Calculated properties

Compound & System & Method & Remark & Bulk-referenced out-of-plane strain between cation planes 1 and 2 (labeled from the surface, two-face average) [%] & Bulk-referenced out-of-plane strain between cation planes 2 and 3 (labeled from the surface, two-face average) [%] \\
\hline
a free-standing (001) film of 4 cation layers cut from monoclinic (P21/c) ZrO2 & bare & r²SCAN+rVV10 & this method missed its lab check & 2.1 & 2.2 \\